Calculated properties

Mn2TaTi [P4/mmm] by DFT (r2SCAN) → elastic anisotropy index Aᵁ 0.82
Co9LaSc2 [R-3m] by r²SCAN with spin–orbit coupling → orbital moment per La atom (M ∥ c) -0.029 Bohr magnetons, orbital moment per Sc atom (M ∥ c) -0.019 Bohr magnetons, orbital moment of La for a-axis magnetisation -0.021 Bohr magnetons, orbital moment of Sc for a-axis magnetisation -0.014 Bohr magnetons
Bi2CrPd9 [P4/mmm] by r²SCAN with spin–orbit coupling → orbital moment per Cr atom (M ∥ c) 0.027 Bohr magnetons, orbital moment per Bi atom (M ∥ c) 0.003 Bohr magnetons, orbital moment of Cr for a-axis magnetisation 0.039 Bohr magnetons
CoPt2Rh6 [C2/m] by DFT (r2SCAN) → electric field gradient Vzz at Co 2.77 ×10²¹ V/m², Co quadrupolar coupling constant CQ (absolute value) 28.2 MHz, highest pure quadrupole resonance frequency of cobalt 5.92 MHz, electric field gradient Vzz at Pt -3.06 ×10²¹ V/m², EFG asymmetry parameter η at the Pt site 0.51
Co2Ir2Ni [P-1] by r²SCAN with spin–orbit coupling → Ni orbital magnetic moment (spin quantization axis along [0 1 0.46]) 0.028 Bohr magnetons, Ni orbital magnetic moment (spin quantization axis along [1 0.31 −0.21]) 0.036 Bohr magnetons
O6ScTi2V [P1] by r²SCAN+U → rms atomic displacement of scandium per Cartesian direction at 298 K 0.066 Å, rms atomic displacement of titanium per Cartesian direction at 298 K 0.062 Å, rms atomic displacement of vanadium per Cartesian direction at 298 K 0.063 Å, rms atomic displacement of oxygen per Cartesian direction at 298 K 0.073 Å
Al4Fe3Pd [P2/m] by r²SCAN with spin–orbit coupling → Pd orbital magnetic moment (spin quantization axis along [1 0 −0.02]) 0.004 Bohr magnetons
Ti3Ir2Pt [P4/mmm], 193Ir Mössbauer spectrum by DFT (r2SCAN) → quadrupolar splitting for Ir 1.56 mm/s, electric field gradient Vzz at Ir 10.1 ×10²¹ V/m², EFG asymmetry parameter η at the Ir site 0.00
In0.4375Al0.5625P/In0.25Ga0.75As0.125P0.875 on GaAs(001) by HSE06 with spin–orbit coupling → conduction band discontinuity ΔEc (positive if higher in In0.25Ga0.75As0.125P0.875) 0.077 eV
Gd0.375Sc0.625AlO3 [Pnma], randomly mixed alloy by DFT (r2SCAN) → net spin magnetic moment per atom 0.00 μB/atom
AlAuBa [P2_13] by DFT (r2SCAN) → electric field gradient Vzz at Au 42.4 ×10²¹ V/m², EFG asymmetry parameter η at the Au site 0.00
Y5Co2Ir [I4/mcm] by DFT (r2SCAN) → Ir quadrupolar coupling constant CQ (absolute value) 379 MHz, highest pure quadrupole resonance frequency of iridium 192 MHz
PoRb [Pbam] by r²SCAN shifted to the HSE06 gap with spin–orbit coupling → refractive index at 589 nm 2.18
double perovskite barium magnesium tungstate, V_W defect by r²SCAN with HSE06 band edges → number of unpaired electrons (q = +2) 2
FeRh6Ir [P4/mmm] by DFT (r2SCAN) → electric field gradient Vzz at Ir 5.74 ×10²¹ V/m², EFG asymmetry parameter η at the Ir site 0.00, Ir quadrupolar coupling constant CQ (absolute value) 113 MHz, highest pure quadrupole resonance frequency of iridium 56.6 MHz
ordered Mg0.5Zn0.5Se [I-42d], Se_i defect by r²SCAN+rVV10 with HSE06 band edges (remark: further charges may be stable) → number of unpaired electrons (q = -2) 0.00
Au3Bi4La3 [I-43d] by r²SCAN+rVV10 → Au quadrupolar coupling constant CQ (absolute value) 37.9 MHz, highest pure quadrupole resonance frequency of gold 19.0 MHz
Ta4Zn3 [P6/mmm] by DFT (r2SCAN) → real part of the dielectric constant at a wavelength of 633 nm 0.33
FePtV2 [P4/mmm] by r²SCAN with spin–orbit coupling → orbital moment per Fe atom (M ∥ c) 0.034 Bohr magnetons, orbital moment of Fe for a-axis magnetisation 0.025 Bohr magnetons
Fd-3m ScNi2(110) on top of P3_121 BeF2(10-10) by r²SCAN+rVV10 (remark: this method failed a lab check: work of separation) → work per unit area to separate the interface into two free surfaces 0.61 J m-2
RbGaCr2O8 [C2/m], interstitial Ga by r²SCAN with HSE06 band edges → classical activation energy for non-radiative capture of a hole by the defect with charge +1 0.08 eV
AsGePZn [R3m] by HSE06 with spin–orbit coupling → Seebeck tensor component Saa at 300 K without doping -37 μV/K, Seebeck tensor component Saa at 600 K without doping -30 μV/K, Seebeck tensor component Saa at 900 K without doping -49 μV/K, undoped c-axis Seebeck coefficient at 300 K -67 μV/K, undoped c-axis Seebeck coefficient at 600 K -69 μV/K, undoped c-axis Seebeck coefficient at 900 K -116 μV/K
CaF6Ir [R-3], 193Ir Mössbauer effect by DFT (r2SCAN) → Ir isomer shift δ (vs. Ir metal) -1.76 mm/s, quadrupolar splitting for Ir 7.09 mm/s, electric field gradient Vzz at Ir 46.0 ×10²¹ V/m², EFG asymmetry parameter η at the Ir site 0.00
15R-carborundum by DFT (r2SCAN) → n (E ⊥ c) 2.562; vs expt.: refractive index = 2.65 (15R, in the basal plane)
CuFe4Ni7 [P-1] by r²SCAN with spin–orbit coupling → Cu orbital magnetic moment (spin quantization axis along [0.08 1 −0.40]) 0.003 Bohr magnetons, Cu orbital magnetic moment (spin quantization axis along [0.26 0.47 1]) 0.005 Bohr magnetons
monoclinic ZrO2 [P21/c], interstitial H next to interstitial O by hybrid DFT (HSE06) → (+3/+1) defect level above the top of the valence band 0.82 eV, (+3/+1) defect level below the bottom of the conduction band 4.46 eV
CdCuGaS3 [Cm], Cu_Cd defect by DD-RSH-CAM → (0/-1) defect level above the top of the valence band 1.06 eV, (0/-1) defect level below the bottom of the conduction band 0.94 eV
ordered Cd0.5Zn0.5Te [R3m] by r²SCAN+rVV10 → square root of the c-axis mean-square displacement (MSD) of Cd at 298 K 0.150 Å, u_rms of Cd perpendicular to c at 298 K 0.157 Å, square root of the c-axis mean-square displacement (MSD) of Zn at 298 K 0.141 Å, u_rms of Zn perpendicular to c at 298 K 0.136 Å, square root of the c-axis mean-square displacement (MSD) of Te at 298 K 0.126 Å, u_rms of Te perpendicular to c at 298 K 0.128 Å
Cu2AuSn4 [R-3m], 197Au Mössbauer spectrum by DFT (r2SCAN) → quadrupolar splitting for Au -1.19 mm/s, electric field gradient Vzz at Au -11.2 ×10²¹ V/m², EFG asymmetry parameter η at the Au site 0.00
Ba2O6TiZr [Fm-3m], Ti_Zr defect, in the growth that favours it most by r²SCAN with HSE06 band edges (remark: further charges may be stable) → defect formation energy with EF halfway between the VBM and CBM 0.24 eV
Bi2O21S6 [P-1], Pb_Bi defect, site 2i at 0.08 0.09 0.26, in the growth that favours it most by r²SCAN with HSE06 band edges (remark: further charges may be stable) → defect formation energy with EF halfway between the VBM and CBM -0.42 eV
Sc4AuSiN [Cmcm] by DFT (r2SCAN) → electric field gradient Vzz at Au 50.4 ×10²¹ V/m², EFG asymmetry parameter η at the Au site 0.22, Au quadrupolar coupling constant CQ (absolute value) 667 MHz, highest pure quadrupole resonance frequency of gold 336 MHz